Crystal & Symmetry & Functional & Heat of formation [eV per atom] \\
\hline
Ta$_4$CoIr$_3$Ge$_4$ & R3m & MACE-MPA-0 (machine-learned potential) & -0.28 \\